Simulation summary

diamond cubic silicon in #227, Ga_Si-Ga_Si associate, charge -1, spin 1/2, about D3d symmetry, nucleus: Si with 4 Si at 2.35 to 2.36 Å, 3.75 Å from the atom with the most spin, mean of 6 alike
functional: PBEsol on HSE06 geometries
net spin on the atom (in its Voronoi cell): 0.030 electrons